Computed values

formula  symmetry  case  method  remark  result  experiment
B1 strontium selenide  -  -  DFT-PBEsol  -  ρ 4.632 g/cm3; average distance from each atom to its closest neighbor 3.102 Å; length of lattice vector a 6.205 Å; average distance from the Sr site to its 6 nearest neighbors 3.102 Å  density = 4.54 g/cm³, a = 6.226 Å (B1)
Al₃As₂P  No. 36  -  MACE-MPA-0 (machine-learned potential)  -  mean atomic volume 22.6 Å³ per atom  -
ordered Sc₀.₅In₀.₅N  No. 15  -  PET-MAD-S 1.6 (machine-learned potential)  -  ΔHf -1.06 eV per atom  -
ordered Hf₀.₅Zr₀.₅Cl₄  No. 3  -  HSE06@PBE  -  calculated electronic band gap 5.21 eV  -
BrCdI  -  sheet, +0.8% biaxial strain in its plane  DFT-PBEsol  -  total energy per atom referenced to zero strain 0.463 meV atom⁻¹; mean normal membrane stress (tension positive) 0.290 N/m  -
MoPtS₄  No. 10  -  PBE+D3(BJ)  -  ρ 6.490 g/cm3; average distance from each atom to its closest neighbor 2.404 Å; length of lattice vector a 5.092 Å; length of lattice vector b 3.385 Å; unit-cell edge length c 6.225 Å; ∠(a, c) of the conventional cell 91.16 °  -
Pb₃SeTe₂  No. 15  -  MACE-MPA-0 (machine-learned potential)  -  relative energy vs. Immm ordering 0.459 meV atom⁻¹  -
InNaO₆V₂  No. 15  -  PBE+U  -  ΔHf -2.18 eV per atom  -
InAlPSb  Pmm2  at 2 GPa  PET-OMat-S (machine-learned potential)  -  mean atomic volume 21.7 Å³ per atom  -
Ba₃O₉Sn₂Ta  No. 123  -  SevenNet-0 (machine-learned potential)  -  elastic stiffness constant C44 70.02 GPa  -
CdS₄Y₂ thiospinel  -  -  PET-MAD-S 1.6+D3(BJ) (machine-learned potential)  -  mean atomic volume 25.1 Å³ per atom  -
TiNbO4  Cmmm  -  DFT-PBE  -  average DOS within approximately ±0.2 eV of the Fermi level 0.565 states/eV per atom  -
GeHfN₄Sn₂  No. 8  -  DFT-PBE  -  smallest first-neighbour distance of tin 2.234 Å; first-shell Sn bond distance (max.) 2.303 Å  -
Mn  Im-3m  -  revPBE  not the ground state  average DOS within approximately ±0.2 eV of the Fermi level 2.023 states/eV per atom; average vF 2.582 10⁵ m/s; spin polarization ratio near the Fermi energy 57.37 %; maximum site-projected spin moment 0.882 Bohr magnetons  Mn (γ): ordered moment = 2.4 μB (for Mn, antiferromagnetic)
HfO₈Si₂Sn  No. 3  -  DFT-r2SCAN  -  electron effective mass m* 0.49 mₑ  -
C₃Li₂Sn₂  No. 160  -  DFT-PBE  -  average DOS within approximately ±0.2 eV of the Fermi level 0.323 states/eV per atom  -
O₃RuTi  No. 161  at 5 GPa  DFT-PBEsol  -  mean atomic volume 9.8 Å³ per atom  -
AsMg₂PSr  No. 99  -  DFT-PBEsol  -  mean atomic volume 26.6 Å³ per atom  -
MgO₆Sn₅  No. 99  +1.6% biaxial strain in the (001) plane  PBE+D3(BJ)  -  calculated electronic band gap 0.70 eV  -
Al₄CuMgO₈  No. 216  +2% uniaxial strain along [001]  PW91  -  average DOS within approximately ±0.4 eV of the Fermi level 0.232 states/eV per atom; spin polarization ratio near the Fermi energy -77.53 %; maximum site-projected spin moment 0.602 Bohr magnetons  -
O₆Pb₂SnZr  No. 25  +0.75% uniaxial strain along [100]  DFT-r2SCAN  doubtful  directionally averaged hole effective mass (harmonic mean) 1.365 mₑ  -
ZrNiSi2  P4/mmm  on the lattice of TiNiSi2  DFT-PBE  -  average DOS within approximately ±0.2 eV of the Fermi level 0.396 states/eV per atom; average vF 5.124 10⁵ m/s; maximum site-projected spin moment 0.000 Bohr magnetons  -
ordered GaAs₀.₂₅Sb₀.₇₅  No. 38  Amm2 order with 42% unlike pairs  DFT-PBE  -  mean atomic volume 28.4 Å³ per atom  -
Al₃Co₂CuW₂  No. 47  -  EAM (force field)  doubtful: it relaxed to a cell whose proportions differ from the given one's by over 8%; without LO-TO splitting  highest phonon wavenumber at q = 0 (without LO–TO splitting) 318 cm^-1  -
Si5C3Ge2  R3m  +0.5% biaxial strain in the (0001) plane  DFT-PBEsol  -  mean atomic volume 13.6 Å³ per atom  -
In3AlN4  P3m1  -  DFT-PBE  -  mean atomic volume 15.0 Å³ per atom  -
Sc5Al3N8  R-3m  at 4 GPa  DFT-r2SCAN  -  mean atomic volume 10.1 Å³ per atom  -
C₂HfSi  No. 186  -  DFT-PBEsol  -  electron effective mass m* 0.31 mₑ  -
Ni2InSb  P21  -  DFT-PBE  -  average DOS within approximately ±0.2 eV of the Fermi level 0.474 states/eV per atom  -
BiFeLa₂O₆  No. 148  -  LDA+U  not the ground state  total magnetic moment per atom 0.50 μB/atom  -
molybdenum diselenide  -  sheet  PW91  -  calculated electronic band gap 1.47 eV  -
CdMg₃S₃Te  No. 156  +2% biaxial strain in the (0001) plane  DFT-r2SCAN  -  calculated minimum direct energy gap 1.609 eV  -